Calculated properties

Calculations on scheelite-type lutetium orthovanadate with DFT (r2SCAN) yield a G of 67 GPa and an elastic modulus (E) of 177 GPa. Calculations on Ni3PdO8 (R-3m) with DFT (r2SCAN) yield a G of 66 GPa and an elastic modulus (E) of 166 GPa. With DFT (r2SCAN), we obtain for ScWMoB6 (Pbam) a G of 177 GPa and an elastic modulus (E) of 434 GPa. Calculations on theta-CuGa2 (P4/mmm) with r2SCAN+rVV10 yield a G of 49 GPa and an elastic modulus (E) of 127 GPa. Calculations on orthorhombic Ag1 Ba3 Hg1 K1 Sb2 (Pmm2) with DFT (r2SCAN) yield a G of 17 GPa and an elastic modulus (E) of 42 GPa. With DFT (r2SCAN), we obtain for orthorhombic Ge1 Th1 (Cmcm) a G of 33 GPa and an elastic modulus (E) of 88 GPa. Calculations on monoclinic Ca1 Cr1 F3 La1 O4 (Cc) with DFT (r2SCAN) yield a G of 20 GPa and an elastic modulus (E) of 55 GPa. With DFT (r2SCAN), we obtain for orthorhombic Fe1 O6 W2 (Immm) a G of 83 GPa and an elastic modulus (E) of 219 GPa. Calculations on TiCoB4 (Pbam) with DFT (r2SCAN) yield a G of 170 GPa and an elastic modulus (E) of 419 GPa. Calculations on Cs2SnF6 (P-3m1) with DFT (r2SCAN) yield a G of 12 GPa and an elastic modulus (E) of 31 GPa. With DFT (r2SCAN), we obtain for trigonal C3 Nb2 Zr1 (P-3m1) a G of 204 GPa and an elastic modulus (E) of 493 GPa. Calculations on tetragonal Ga2 Ge3 Se1 (I-4m2) with r2SCAN+rVV10 yield a G of 41 GPa and an elastic modulus (E) of 102 GPa.